First-principles data

[DSH] Hg2 In1 Rb1 Te4 in I222, No. 23: calculated bandgap = 2.26 eV
[HISS] Hf1 K2 Li2 Se4 in C2/m, No. 12: lowest optical phonon frequency at Γ (imaginary shown as negative) = 69.10 1/cm
[LDA] Ge1 Mn2 Ni3 in P63/mmc, No. 194 (remark: doubtful: it includes the strain energy of another functional's geometry): formation enthalpy = 0.03 eV per atom
[r²SCAN+rVV10] Ge1 Sb1 Te3 in P21/m, No. 11, +1.5% shear, axes [010] and [100] (remark: doubtful): density of states N(E) averaged over approximately EF ± 0.2 eV = 0.529 states/eV per atom
[optB88-vdW] C4 Cr4 U1 in I4/m, No. 87: density of states N(E) averaged over approximately EF ± 0.2 eV = 1.021 states/eV per atom
[r²SCAN+D3(BJ)] VW3Se6Te2 in P-6m2: spin polarization near EF = -33.16 %, maximum atom-resolved spin moment = 1.046 Bohr magnetons
[r²SCAN-L] Cu4 Ga1 Zr1 in F-43m, No. 216: formation enthalpy = -0.12 eV per atom
[PBEsol] ZrB (zirconium monoboride) in Pnma, No. 62: ΘD (elastic) = 649.2 K
[r²SCAN] Cr1 N1 Zr2 in P63/mmc, No. 194 (remark: not the ground state): ρ = 6.374 g/cc, mean nearest-neighbour distance = 2.447 Å, lattice parameter a = 3.210 Å, c = 14.51 Å, avg. NN distance at the Zr site (3 neighbors) = 2.278 Å
[PET-OMAD-S (machine-learned potential)] Hf5 W4 in I4/mmm, No. 139: formation enthalpy = 0.08 eV per atom
[vdW-DF2] Al1 Co2 Si2 in P-3m1, No. 164, +2.25% shear, axes [1-100] and [11-20]: density of states N(E) averaged over approximately EF ± 0.2 eV = 0.292 states/eV per atom
[LDA] Co2 Ni5 Sn1 in I4/mmm, No. 139: net magnetization = 0.57 μ_B/atom